| formula | space group | system | functional | remark | result |
|---|---|---|---|---|---|
| Sr4Cr3O10 | I4/mmm | S substituting for O (site 4 of 4), 10% S | DFT (r2SCAN) | not the ground state | DOS within ~0.4 eV of E$_{F}$ 0.326 states/eV per atom; degree of spin polarisation around E$_{F}$ 99.97 %; M$_{tot}$ per cell 6 μB; largest atomic spin magnetic moment 1.933 μB |
| orthorhombic Sc$_{7}$Te | Cmcm | Br$_{Te}$, 1 in 4 | GAM | - | DOS within ~0.4 eV of E$_{F}$ 1.293 states/eV per atom |
| rhombohedral Au$_{7}$Ag$_{6}$ | R-3m | Cd$_{Ag}$ (16-fold site), 1 in 24 | DFT (PBEsol) | - | DOS within ~0.4 eV of E$_{F}$ 0.262 states/eV per atom |
| monoclinic Sc$_{4}$AuSeS$_{2}$ | P2/m | neutral Vac$_{Au}$, 32-atom cell | DFT (r2SCAN) | - | DOS within ~0.4 eV of E$_{F}$ 0.567 states/eV per atom |
| tetragonal Zr$_{4}$Ti$_{3}$Mn$_{5}$V$_{4}$ | I4mm | - | DFT (PBEsol) | - | DOS within ~0.4 eV of E$_{F}$ 1.271 states/eV per atom; degree of spin polarisation around E$_{F}$ -0.09 %; largest atomic spin magnetic moment 0.717 μB; mixing energy relative to ZrTi$_{2}$V and ZrMn$_{2}$V in the P4/mmm structure 55.43 meV atom⁻¹ |
| tetragonal FePt$_{6}$Cu | P4/mmm | Ga$_{Cu}$, 1 in 4 | SOGGA | - | DOS within ~0.4 eV of E$_{F}$ 0.861 states/eV per atom; degree of spin polarisation around E$_{F}$ -8.53 %; largest atomic spin magnetic moment 3.196 μB |
| Mg6LaSc | P4/mmm | neutral Mg vacancy (next to 2 La, 10 Mg and 2 Sc), 32-atom cell | HISS | - | DOS within ~0.4 eV of E$_{F}$ 0.476 states/eV per atom |
| tetragonal ZrRhAl$_{2}$ | P4/mmm | - | DFT (LDA) | - | DOS within ~0.4 eV of E$_{F}$ 0.575 states/eV per atom |
| monoclinic Mg$_{9}$LaSc$_{2}$ | C2/m | Ti$_{Sc}$, 1 in 6 | DFT (PBEsol) | - | DOS within ~0.4 eV of E$_{F}$ 0.876 states/eV per atom; degree of spin polarisation around E$_{F}$ 3.68 %; M$_{tot}$ per cell 3.313 μB; largest atomic spin magnetic moment 1.693 μB |
| cubic RuPtZnAl | F-43m | - | hybrid DFT (HSE06) | - | DOS within ~0.4 eV of E$_{F}$ 0.237 states/eV per atom |
| tetragonal MgWRh$_{6}$ | P4/mmm | Al$_{Mg}$, 1 in 4 | hybrid DFT (HSE06) | - | DOS within ~0.4 eV of E$_{F}$ 0.495 states/eV per atom |
| rock-salt indium arsenide | Fm-3m | Sn$_{In}$, 1 in 16 | DFT (r2SCAN) | - | DOS within ~0.4 eV of E$_{F}$ 0.527 states/eV per atom |
| hexagonal ScZn$_{2}$ | P-62m | Ti$_{Sc}$, 1 in 9 | DFT (PBEsol) | - | DOS within ~0.4 eV of E$_{F}$ 0.542 states/eV per atom |
| tetragonal PtNiAl$_{2}$ | I-4m2 | neutral Vac$_{Pt}$, 36-atom cell | DFT (PBEsol) | - | DOS within ~0.4 eV of E$_{F}$ 0.281 states/eV per atom |
| Ta4WSe10 | - | sheet | DFT (PBEsol) | - | DOS within ~0.4 eV of E$_{F}$ 0.492 states/eV per atom |
| tetragonal TiRhPtAu | I-4m2 | Li$_{Au}$, 1 in 8 | DFT (r2SCAN) | - | DOS within ~0.4 eV of E$_{F}$ 0.528 states/eV per atom |